| compound | system | method | remark | result |
|---|---|---|---|---|
| hydroxylated monoclinic HfO2(001), with 7.6 bridging OH per nm² | N atom (in C9H17N2Zr; bonded to 2 C and Zr, and to Hf of the surface; one of 2 alike) of the adsorbed product of the step O-H* + ZrCp(NMe2)3 → O-Zr(C5H5)(NMe2)2* + HNMe2, coverage 0.95 per nm² | r2SCAN ΔSCF on r2SCAN+rVV10 geometries | its lab check passed, but had no case like this; the product may have lower forms | N 1s BE (vs. E_vac of the adsorbate-free surface, one-point calibration to experiment) 402.72 eV |
| β-Si3N4(0001) surface with 6.0 NH2 and 6.0 NH groups per nm² | N atom (in C4H13N2Si; bonded to 2 H and Si; accepting an H bond from N) of the adsorbed product of the step N-SiH2(NHtBu)* + NH2 → N-SiH(NH2)(NHtBu)* + H (earlier: SiH2(NHtBu)2 binds at N-H and loses NHtBu as tBuNH2), coverage 0.67 per nm² | PBEsol ΔSCF on r2SCAN+rVV10 geometries | its lab check passed, but had no case like this; the product may have lower forms | N 1s BE (vs. E_vac of the adsorbate-free surface, one-point calibration to experiment) 402.77 eV; EB(N 1s) − EB(substrate N 1s) 2.22 eV |